Simulation summary

- In2GaAlN4 (Pm): PBE lattice constant a 5.414 Å, lattice constant b 3.355 Å, lattice constant c 5.917 Å
- hcp Sr (10-10) surface (P6₃/mmc), slab thickness = 10.9 Å: PBE (remark: doubtful: it includes the strain energy of another functional's geometry) surface energy 0.36 J/m²
- In₃PSb₂ (010) surface (Imm2), slab thickness = 20.1 Å: PBE (remark: doubtful: it includes the strain energy of another functional's geometry) surface energy 0.35 J/m²
- Mg₆P₃Br₂Cl (R32): PET-OMAD-S+D3(BJ) (machine-learned potential) bulk modulus 52 GPa
- BiSbTe₃, two-dimensional structure: PBE lattice constant a 4.359 Å, lattice constant b 7.566 Å, mean distance to the nearest neighbour 3.041 Å, height between the outermost atoms 7.500 Å, mean distance from Te to its 3 nearest neighbours 3.105 Å
- LaFeSi (100) surface (P4/nmm), slab thickness = 8.1 Å: PBE (remark: doubtful) density of states within about 0.2 eV of the Fermi level 1.173 states/eV per atom
- Hf₂NbTi₂C₅ (010) surface (Imm2), slab thickness = 6.7 Å: MACE-MPA-0 (machine-learned potential) surface energy 2.00 J/m²
- MgHgZn₂S₄ (11-20) surface (P3m1), slab thickness = 7.8 Å: HSE06@PBE ionization potential 6.77 eV
- RuRhAl₂, (110) slab, approx. thickness 10 Å, Si instead of the outermost Al: vdW-DF-cx work function 4.93 eV
- YMnCo (Imma): PBEsol lattice constant a 5.066 Å, lattice constant b 5.198 Å, lattice constant c 6.920 Å
- ordered Al₀.₇₅In₀.₂₅N (P-43m): mBJ theoretical widest gap near the Fermi level 3.450 eV, theoretical gap between filled and empty levels 3.450 eV
- Tl3Br2I (P-6m2), (11-20) surface, 4.5 Å film: PBEsol ionization potential 5.25 eV
- CsAlBr₄ (100) surface (Pnma), slab thickness = 12.6 Å: LDA theoretical smallest direct gap 4.104 eV
- HfSi₂GeO₈ (P-1): SevenNet-0 (machine-learned potential) energy of formation -2.52 eV per atom
- InAl2P3 (P3m1), (11-20) surface, 5.9 Å film: PBE ionization potential 5.41 eV
- Zn4Te2SeS (P-42m): PBE volume 25.8 Å³ per atom